- the reaction CH3CH2I* → C2H5* + I* on Ru(0001) precovered with 2.5 acac per nm², 1.59 nm² cell, acac: acetylacetonate: harmonic transition-state theory on r²SCAN+rVV10//rev-vdW-DF2 (remark: the same calculation in rev-vdW-DF2 missed its lab check on clean surfaces' barriers) log10 of the forward rate constant in s⁻¹ at 200 °C 11.0, log10 of the forward rate constant in s⁻¹ at 300 °C 11.4, log10 of the forward rate constant in s⁻¹ at 400 °C 11.6, log10 of the reverse rate constant in s⁻¹ at 300 °C, per site at unit coverages 4.0
- reaction Ti(CH3CH(CH2)O)* → Ti* + CH3CH(CH2)O* on Si/Ti-terminated C54-TiSi2(131) (axes a < b < c): harmonic transition-state theory on rev-vdW-DF2 (remark: this method missed its lab check on barriers) log10 of the forward rate constant in s⁻¹ at 200 °C 2.7, log10 of the forward rate constant in s⁻¹ at 300 °C 4.3, log10 of the forward rate constant in s⁻¹ at 400 °C 5.5, log10 of the reverse rate constant in s⁻¹ at 300 °C, per site at unit coverages 8.9
- RhCl(CO)2* + Al* → Rh(CO)2* + AlCl* on Rh(211) (5.6 Al/nm² precoverage), 1.07 nm² cell: harmonic transition-state theory on RPBE//rev-vdW-DF2 (remark: a ligand is bound by another atom than usual; an adsorbed state may be short-lived; it may split as it lands; may be too fast, as any rise to the separated fragments isn't counted) log10 of the forward reaction rate per site in s⁻¹ at unit coverages and 200 °C 11.0, log10 of the forward reaction rate per site in s⁻¹ at unit coverages and 300 °C 11.4, log10 of the forward reaction rate per site in s⁻¹ at unit coverages and 400 °C 11.6
- reaction MoHCp(CO)3* → MoCp(CO)3* + H* on Mo(110) precovered with 9.1 NH per nm², 1.75 nm² cell: harmonic transition-state theory on rev-vdW-DF2 (remark: this method missed its lab check on clean surfaces' barriers; an adsorbed state may be short-lived; it may split as it lands; the layer has a lower arrangement that the search missed; no saddle was found on the path; may be too fast, as any rise to the separated fragments isn't counted) log10 of the forward rate constant in s⁻¹ at 200 °C 10.6, log10 of the forward rate constant in s⁻¹ at 300 °C 11.2, log10 of the forward rate constant in s⁻¹ at 400 °C 11.6